DFT results

crystal & case & theory & remark & Mo 3d5/2 core-level binding energy relative to E$_F$ (calibrated against one experimental peak) [eV] & Mo 3d5/2 binding energy shift relative to the substrate peak [eV] \\
\hline
clean (110) surface of molybdenum & surface Mo atom (bonded to 10 Mo, and to C of the adsorbate; level with the adsorbate-free surface's top heavy atom; one of 3 alike) beside intact adsorbed CoCp2, surface concentration Γ = 0.89 nm⁻² & PBEsol ΔSCF on r2SCAN+rVV10 geometries & its lab check passed, but had no case like this; partly dissociated, with a bond stretched by over 18% & 227.69 & -0.21 \\